First-principles data

crystal; case; functional; remark; min. nonbonded d(Mo···H), Mo in adsorbate, H in surface [Å]; largest Δr(Mo–O) upon adsorption [Å]; largest Δr(Mo–Cl) upon adsorption [Å]
MoO₂Cl₂ adsorbed on H-terminated Si(110), with one H on each top Si atom; associative (non-dissociative) adsorption at 0.80 nm⁻²; r²SCAN+rVV10; at best metastable, as a reacted form is lower in r2SCAN+rVV10; 2.89; 0.004; 0.004